Calculated properties

DFT-r2SCAN run on hexagonal Al3RuTh2(10-10) surface (P6_3/mmc, #194) finished: surface energy = 1.30 J/m2
DFT-r2SCAN run on monoclinic Ir2O12Y5(11-2) surface (C2/m, #12) finished: surface energy = 1.05 J/m2
DFT-r2SCAN run on Sb17S27 (P1), (001) surface finished: surface energy = 0.12 J/m2
DFT-r2SCAN run on cubic Cu7Ge(331) surface (Fm-3m, #225) finished: surface energy = 1.52 J/m2
DFT-r2SCAN run on half-Heusler BiCuMg(110) surface finished: surface energy = 0.69 J/m2
DFT-r2SCAN run on triclinic Mo3Nb8O32Ru(001) surface (P1, #1) finished: surface energy = 0.79 J/m2
DFT-r2SCAN run on rhombohedral AlCdSbSe(11-20) surface (R3m, #160) finished: surface energy = 0.47 J/m2
DFT-r2SCAN run on monoclinic NiO3Si(110) surface (C2/c, #15) finished: surface energy = 1.04 J/m2
DFT-r2SCAN run on half-Heusler CdCuSb(100) surface finished: surface energy = 0.64 J/m2
DFT-r2SCAN run on orthorhombic Cu2InMg6(110) surface (Immm, #71) finished: surface energy = 0.82 J/m2
DFT-r2SCAN run on orthorhombic CCr2Mo(010) surface (Cmcm, #63), spin-restricted finished: surface energy = 2.79 J/m2
DFT-r2SCAN run on orthorhombic B4MoTa2Ti3(010) surface (Amm2, #38) finished: surface energy = 3.21 J/m2
DFT-r2SCAN run on tetragonal CoGa3(101) surface (P4_2/mnm, #136), spin-restricted finished: surface energy = 1.20 J/m2
DFT-r2SCAN run on TiNb3Sn2C2 (P3m1), (10-11) surface finished: surface energy = 1.74 J/m2
DFT-r2SCAN run on hexagonal BaMo3Se3(10-10) surface (P6_3/m, #176) finished: surface energy = 0.38 J/m2
DFT-r2SCAN run on tetragonal Bi2Ni2Pr(111) surface (P4/nmm, #129), spin-restricted finished: surface energy = 0.77 J/m2